Relaxed structures from a DFT study of the aqueous cleavage of the Hf-O bond of Hf(OH)F2-OHf(OH)3 (a cluster model of HfO2) by water; 3 further explicit waters, hydrolysis

They can include metastable forms and fragments. Learned potentials proposed many of the starting structures.

The reactants' complex (2 F, 12 H, 2 Hf and 9 O atoms, singlet), relaxed in B3LYP-D4 in a continuum of water:
25
pbc="F F F"
O -1.71 0.143 1.563
Hf -1.2 1.317 -0.046
O 0.656 2.194 -0.011
O -2.177 2.907 0.568
O -0.094 -0.463 -0.691
Hf 1.486 -1.686 0.078
O 2.92 -2.389 1.265
F 2.464 -1.706 -1.655
F 0.573 -3.405 -0.332
O 0.226 -1.5 1.919
O 2.35 0.337 0.501
O -2.191 1.119 -1.819
O -1.365 -1.097 -3.077
H -2.156 0.542 2.324
H 0.764 3.072 0.384
H -2.649 3.686 0.875
H 3.381 -2.197 2.09
H -0.565 -0.856 1.89
H 0.645 -1.434 2.79
H 2.861 0.483 1.31
H 1.75 1.148 0.347
H -2.915 1.715 -2.054
H -1.786 -0.242 -2.798
H -0.844 -0.88 -3.864
H -0.426 -0.808 -1.556

The products' complex (2 F, 12 H, 2 Hf and 9 O atoms, singlet), relaxed in B3LYP-D4 in a continuum of water:
25
pbc="F F F"
O -1.859 -0.851 0.495
Hf -1.796 1.159 0.895
O -0.512 2.217 -0.306
O -2.263 1.782 2.757
O 0.157 0.638 1.876
Hf 2.138 -1.099 -1.18
O 3.063 -2.741 -0.513
F 3.775 -0.244 -1.927
F 1.622 -1.792 -3.005
O 2.234 0.128 0.501
O 0.687 0.485 -1.86
O -3.467 1.642 0.006
O 0.299 -1.997 -0.288
H -2.642 -1.214 0.058
H -0.872 2.928 -0.856
H -3.157 2.095 2.956
H 2.768 -3.522 -0.027
H 0.149 0.044 2.642
H 2.812 0.904 0.53
H 0.091 0.314 -2.604
H 0.244 1.175 -1.266
H -4.286 1.878 -0.438
H -0.564 -1.534 0.005
H 0.375 -2.818 0.222
H 1.004 0.422 1.326

The reactants' complex (2 F, 12 H, 2 Hf and 9 O atoms, singlet), relaxed in B3LYP-D4 in a continuum of water:
25
pbc="F F F"
O -1.114 0.201 2.024
Hf -1.456 0.81 0.105
O 0.533 1.789 -0.241
O -2.089 2.673 0.522
O -0.244 -0.882 -0.526
Hf 1.645 -1.832 -0.007
O 2.11 -2.313 -1.904
F 3.294 -2.538 0.894
F 0.678 -3.581 0.285
O 0.958 -1.353 2.14
O 2.414 0.105 -0.001
O -1.553 1.216 -2.18
O -3.235 -0.052 -0.204
H -1.243 0.793 2.779
H 0.714 2.63 0.205
H -1.588 3.491 0.628
H 2.57 -1.735 -2.528
H 0.141 -0.753 2.178
H 0.777 -2.108 2.72
H 3.149 0.378 0.566
H 1.355 1.176 -0.127
H -0.899 1.826 -2.56
H -2.413 1.475 -2.55
H -3.82 -0.059 -0.972
H -0.686 -1.359 -1.247

A reactant or product on its own (2 F, 2 H, 1 Hf and 2 O atoms, singlet), relaxed in B3LYP-D4 in a continuum of water:
7
pbc="F F F"
O -0.039 1.684 -0.523
Hf -0.276 -0.004 0.456
O 0.856 -1.404 -0.316
F 0.334 0.275 2.299
F -2.181 -0.46 0.393
H 0.594 1.887 -1.227
H 0.714 -1.978 -1.082
